Computed values

| Crystal | Case | Functional | Remark | Result |
|---|---|---|---|---|
| the gas-phase reaction BMe2(OtBu) → BMe(OtBu) + Me | - | PBE0-D3(BJ) | not checked against measurements | bond dissociation enthalpy at 298 K 403.6 kJ/mol; reaction entropy at 298 K and 1 bar 167 J/(mol K) |
| gas-phase reaction Co(MeCp)(cod) → Co(MeCp) + cod | cod: 1,5-cyclooctadiene | ωB97M-V//PBE0-D3(BJ) | not checked against measurements; unsure, as CCSD(T) disagrees | bond dissociation enthalpy at 298 K 239.8 kJ/mol; Gibbs energy of reaction at 298 K and 1 bar 172 kJ/mol; Gibbs energy of reaction at 500 K and 1 bar 126 kJ/mol; Gibbs energy of reaction at 700 K and 1 bar 80 kJ/mol |
| the gas-phase reaction Te(NiPr2)2 → Te(NiPr2) + NiPr2 | - | CCSD(T)//PBE0-D3(BJ) | not checked against measurements | bond dissociation enthalpy at 298 K 167.1 kJ/mol |
| gas-phase reaction BEt2 → BEt + Et | - | ωB97M-V//PBE0-D3(BJ) | not checked against measurements | bond dissociation enthalpy at 298 K 296.4 kJ/mol; Gibbs energy of reaction at 298 K and 1 bar 244 kJ/mol; Gibbs energy of reaction at 500 K and 1 bar 207 kJ/mol; Gibbs energy of reaction at 700 K and 1 bar 171 kJ/mol |
| the gas-phase reaction ZnHCl → ZnH + Cl | - | CCSD(T)//PBE0-D3(BJ) | - | bond dissociation enthalpy at 298 K 457.1 kJ/mol |
| gas-phase reaction SeH2 → SeH + H | - | ωB97M-V//PBE0-D3(BJ) | - | bond dissociation enthalpy at 298 K 322.4 kJ/mol; Gibbs energy of reaction at 298 K and 1 bar 292 kJ/mol; Gibbs energy of reaction at 500 K and 1 bar 271 kJ/mol; Gibbs energy of reaction at 700 K and 1 bar 249 kJ/mol |
| gas-phase reaction BHBr2 → BBr2 + H | - | CCSD(T)//PBE0-D3(BJ) | not checked against measurements | bond dissociation enthalpy at 298 K 432.2 kJ/mol |
| gas-phase reaction Zr(MeCp)(OiPr)3 → Zr(MeCp)(OiPr)2 + OiPr | - | ωB97M(2)//PBE0-D3(BJ) | not checked against measurements | bond dissociation enthalpy at 298 K 457.4 kJ/mol |
| gas-phase reaction Re(CF3)(CO)5 → Re(CF3)(CO)4 + CO | - | ωB97M-V//PBE0-D3(BJ) | not checked against measurements | bond dissociation enthalpy at 298 K 165.6 kJ/mol; Gibbs energy of reaction at 298 K and 1 bar 123 kJ/mol; Gibbs energy of reaction at 500 K and 1 bar 92 kJ/mol; Gibbs energy of reaction at 700 K and 1 bar 62 kJ/mol |
| gas-phase reaction SnBr3 → SnBr2 + Br | - | ωB97M-V//PBE0-D3(BJ) | - | bond dissociation enthalpy at 298 K 134.1 kJ/mol; Gibbs energy of reaction at 298 K and 1 bar 97 kJ/mol; Gibbs energy of reaction at 500 K and 1 bar 70 kJ/mol; Gibbs energy of reaction at 700 K and 1 bar 43 kJ/mol |
| the gas-phase reaction SnH3(NiPr2) → SnH3 + NiPr2 | - | ωB97M-V//PBE0-D3(BJ) | not checked against measurements | bond dissociation enthalpy at 298 K 245.3 kJ/mol; Gibbs energy of reaction at 298 K and 1 bar 193 kJ/mol; Gibbs energy of reaction at 500 K and 1 bar 156 kJ/mol; Gibbs energy of reaction at 700 K and 1 bar 121 kJ/mol |
| the gas-phase reaction GeMe3(GeH3) → GeMe3 + GeH3 | - | ωB97M-V//PBE0-D3(BJ) in PySCF | - | bond dissociation enthalpy at 298 K 295.4 kJ/mol |
| gas-phase reaction SnCl2(C2H4) → SnCl2 + C2H4 | - | r2SCAN-D4//PBE0-D3(BJ) | not checked against measurements; a ligand is only loosely held | bond dissociation enthalpy at 298 K 33.8 kJ/mol |
| gas-phase reaction Ti(iPr)(NMe2)3 → Ti(NMe2)3 + iPr | - | CCSD(T)//PBE0-D3(BJ) | - | bond dissociation enthalpy at 298 K 252.8 kJ/mol |
| gas-phase reaction SbPh3 → SbPh2 + Ph | - | r2SCAN-D4//PBE0-D3(BJ) | not checked against measurements | bond dissociation enthalpy at 298 K 259.9 kJ/mol |
| gas-phase reaction LaCp2(NHMe) → LaCp2 + NHMe | - | PBE0-D3(BJ) | not checked against measurements | bond dissociation enthalpy at 298 K 344.9 kJ/mol; reaction entropy at 298 K and 1 bar 151 J/(mol K) |
| gas-phase reaction SnMe3(NEtMe) → SnMe2(NEtMe) + Me | - | PBE0-D3(BJ) | - | bond dissociation enthalpy at 298 K 265.6 kJ/mol; reaction entropy at 298 K and 1 bar 161 J/(mol K) |
| gas-phase reaction Ru(mmp)2 → Ru(mmp) + mmp | mmp: 1-methoxy-2-methyl-2-propoxo | r2SCAN-D4//PBE0-D3(BJ) | not checked against measurements | bond dissociation enthalpy at 298 K 425.6 kJ/mol |
| gas-phase reaction MoCl4(PMe3)2 → MoCl3(PMe3)2 + Cl | - | ωB97M-V//PBE0-D3(BJ) | - | bond dissociation enthalpy at 298 K 306.9 kJ/mol; Gibbs energy of reaction at 298 K and 1 bar 267 kJ/mol; Gibbs energy of reaction at 500 K and 1 bar 239 kJ/mol; Gibbs energy of reaction at 700 K and 1 bar 212 kJ/mol |
| gas-phase reaction TiCl3(NMe2) → TiCl2(NMe2) + Cl | - | CCSD(T)//PBE0-D3(BJ) | - | bond dissociation enthalpy at 298 K 405.9 kJ/mol |
| gas-phase reaction MoOBr4 → MoBr4 + O | - | PBE0-D3(BJ) | not checked against measurements | bond dissociation enthalpy at 298 K 427.1 kJ/mol; reaction entropy at 298 K and 1 bar 144 J/(mol K) |
| gas-phase reaction MoCl5(PMe3) → MoCl5 + PMe3 | - | CCSD(T)//PBE0-D3(BJ) | - | bond dissociation enthalpy at 298 K 142.9 kJ/mol |
| the gas-phase reaction Cu(dmae) → Cu + dmae | dmae: 2-dimethylaminoethoxo | PBE0-D3(BJ) | not checked against measurements | bond dissociation enthalpy at 298 K 265.9 kJ/mol; reaction entropy at 298 K and 1 bar 142 J/(mol K) |
| gas-phase reaction VCl4 → VCl3 + Cl | - | ωB97M(2)//PBE0-D3(BJ) | - | bond dissociation enthalpy at 298 K 316.3 kJ/mol |